Calculated properties

At the SevenNet-l3i5 (machine-learned potential) level, orthorhombic InAgS2 shows a formation energy of -0.4 eV/atom.